Computed values

compound  case  functional  remark  energy of the heaped or upright form less the flat-lying form [eV]
5-atom rhenium nucleus on the clean AlN(10$\bar{1}$0) surface  no chemical reaction with the support  r²SCAN+rVV10  this method missed its lab check; a larger cell may hold a lower, longer shape  0.26